DFT (r2SCAN) run on trigonal PdCs3C2 [#162] finished: volume = 38.1 Å³/atom
a calculation of effective masses (r2SCAN on HSE06's structure, without spin-orbit coupling) run on orthorhombic InZnPS [#31] finished: hole mass in the lightest direction = 0.17 mₑ, hole mass in the heaviest direction = 2.73 mₑ, holes' distance to the next band at their edge = 0.43 eV, electrons' least distance to the next band, among the states near their edge = 0.50 eV, holes' least distance to the next band, among the states near their edge = 0.36 eV, mean mass of the heavier carrier in r2SCAN = 0.42 mₑ
RPBE against the same mixture run on triclinic K3Na3NO2Br5 [#1], compare: mixture finished: energy in RPBE above the mixture of its competing phases = 24 meV per atom
DFT (r2SCAN) run on cubic Co4LuLa [#216] (remark: the magnetic order is undecided) finished: magnetic moment = 0.66 μB/atom
DFT (r2SCAN) run on hexagonal ZnCaOSe [#186] finished: volume = 18.7 Å³/atom
DFT (r2SCAN) run on tetragonal Pb3MgLi2 [#123] finished: density = 7.78 g/cm³, energy above competing phases = 11 meV/atom, cohesive energy = 2.47 eV/atom, states at Fermi level = 0.32 per eV per atom
r2SCAN+rVV10 run on V2OBr4 [C2/m] finished: magnetic moment = 0.00 μB/atom
r2SCAN+rVV10 run on monoclinic KB2F7 [#5] finished: calculated least direct gap = 9.42 eV
r2SCAN+rVV10 run on triclinic NeHg2SbF6 [#2] finished: magnetic moment = 0.00 μB/atom
DFT (r2SCAN) run on tetragonal OsHf2Si2 [#127] finished: calculated band gap = 0.00 eV
hybrid DFT (HSE06) run on rhombohedral Cu3Na2KP2 [#166] finished: calculated least direct gap = 1.35 eV
DFT (r2SCAN) run on tetragonal LaB5C [#99] finished: formation energy = -0.36 eV/atom
DFT (r2SCAN) run on Rh3ZnAl2 [P-3m1] finished: formation energy = -0.98 eV/atom
hybrid DFT (HSE06) run on monoclinic BiPb3LiO5 [#8] finished: electronic permittivity = 4.42, lowest optical vibration at Γ = -75 cm⁻¹, highest vibration at Γ, with the longitudinal shift = 708 cm⁻¹
the learned potential PET-MAD, at its own relaxed structure and not DFT's run on rhombohedral Pb2IrLi5 [#160] finished: volume, as a learned potential alone relaxes it = 16.98 Å³ per atom, formation energy, as a learned potential alone relaxes it = -0.305 eV per atom, energy above rivals, as a learned potential alone relaxes it = 56 meV per atom
Boltzmann equation in PET-OMAD (on a structure that the potential relaxed and DFT didn't) run on BaSrB4C4 [I422], temperature: 300 finished: free path beyond which half of the heat is carried at 300 K by the Boltzmann equation in a learned potential = 22.4 nm
r2SCAN+rVV10 run on hexagonal AcLaCl4F2 [#187] finished: magnetic moment = 0.00 μB/atom
rev-vdW-DF2 run on P2TeO7 [P-1] finished: magnetic moment = 0.00 μB/atom
DFT (r2SCAN) run on cubic ZrNiBa2O6 [#225] finished: magnetic moment = 0.00 μB/atom
DFT (r2SCAN) run on Na2CuAs [Cmcm] finished: density = 3.68 g/cm³, energy above competing phases = -30 meV/atom
DFT (r2SCAN) run on orthorhombic PbLiCsGeO4 [#36] finished: calculated band gap = 4.04 eV
hybrid DFT (HSE06) run on orthorhombic Nb2O3BrCl3 [#33] finished: calculated least direct gap = 3.30 eV
r2SCAN+rVV10 run on monoclinic BiAgLi2Se3 [#9] finished: formation energy = -0.74 eV/atom
DFT (PBEsol) run on Ni3Cd2S2 [R-3m] finished: magnetic moment = 0.00 μB/atom